| Formula | Space group | System | Method | Vacuum work function [eV] |
|---|---|---|---|---|
| AlCo2Ir | P4/mmm, tetragonal | (110)-oriented surface, 3.7 Å thick | PBEsol | 4.86 |
| Cu2IrMg4 | - | (0001) thin film, ~14 Å thick, indexed on the ordered crystal's axes, outermost Mg replaced by In | vdW-DF-cx | 4.48 |
| SrNi2Ge | R-3m | (11-20) surface, 6.1 Å film | PBEsol | 3.48 |
| NbAu2Ag | - | (110) film, about 8 Å thick, with Cu for the outermost Ag | SOGGA | 4.50 |